Formula	Functional	Remark	Result
Hf_Mo–H_ad complex in free-standing monolayer 2H-MoS<sub>2</sub>	rev-vdW-DF2	the same atoms are lower as another defect; not checked against measurements	formation energy when neutral (from hcp Hf, H2 gas and bcc Mo) 0.10 eV
an adatom of S on free-standing monolayer 2H-WS2	HSE06	not checked against measurements	E<sub>form</sub> of the neutral defect relative to bulk α-S 1.31 eV; formation energy at q = 0 under tungsten-rich conditions 2.68 eV; formation energy at q = 0 under sulfur-rich conditions 1.31 eV
cobalt adatom on a free-standing trigonal-prismatic (2H) WSe<sub>2</sub> monolayer	HSE06	a hybrid suits the metal reservoir poorly; not checked against measurements	neutral formation energy referenced to hcp Co 2.62 eV